Computed values

According to ωB97M-V/SMD//B3LYP-D4, the second transition state in the aqueous cleavage of the Hf-N bond of Hf(OH)3-NHHf(OH)3 (a cluster model of the oxidised surface of a nitride of Hf) by HF2⁻ (3 further explicit waters, etchant at 1 mol/L, a path on which the metal first binds the new group; at this point: Hf-N breaks) has a WBI of the Hf–N bond to the leaving group of 0.07, an IAO partial charge of the central Hf of 1.79 e and an IAO partial charge of the leaving nitrogen atom of -0.97 e.

At the ωB97M-V/SMD//B3LYP-D4 level, the first transition state in the aqueous cleavage of the Hf-N bond of Hf(NH2)3-NHHf(NH2)3 (a cluster model of a nitrogen-rich nitride of Hf) by F⁻ (3 further explicit waters, etchant at 1 mol/L, a path on which the metal first binds the new group; at this point: Hf-F forms) shows a WBI of the Hf–N bond to the leaving group of 0.46, an IAO partial charge of the central Hf of 1.54 e, an IAO partial charge of the leaving nitrogen atom of -0.96 e and a Hf-F WBO (bond being formed) of 0.09.

At the ωB97M-V/SMD//B3LYP-D4 level, the first intermediate in the aqueous cleavage of the Hf-N bond of Hf(NH2)3-NHHf(NH2)3 (a cluster model of a nitrogen-rich nitride of Hf) by HF2⁻ (3 further explicit waters, etchant at 1 mol/L, a path on which the metal first binds the new group; at this point: with the bond whole and a new group other than water on the metal) shows a WBI of the Hf–N bond to the leaving group of 0.42, an IAO partial charge of the central Hf of 1.53 e and an IAO partial charge of the leaving nitrogen atom of -0.97 e.

At the ωB97M-V/SMD//B3LYP-D4 level, Hf(OH)3-NH2 in water (before any attack on the bond shown by the dash, its lowest tautomer has a proton moved) shows a WBI of the Hf–N bond to the leaving group of 0.41, an IAO partial charge of the central Hf of 1.76 e, an IAO partial charge of the leaving nitrogen atom of -0.81 e, an E(HOMO) of -10.236 eV and an energy of the lowest unoccupied molecular orbital (which may be diffuse) of 0.649 eV.

According to ωB97M-V/SMD//B3LYP-D4, the first transition state in the aqueous cleavage of the Hf-N bond of Hf(NH2)3-NHHf(NH2)3 (a cluster model of a nitrogen-rich nitride of Hf) by H2O2 (keeping its O-O bond) (3 further explicit waters, etchant at 1 mol/L, a path on which the metal first binds the new group; at this point: Hf-O forms) has a WBI of the Hf–N bond to the leaving group of 0.49, an IAO partial charge of the central Hf of 1.55 e, an IAO partial charge of the leaving nitrogen atom of -0.95 e and a Hf-O WBO (bond being formed) of 0.06.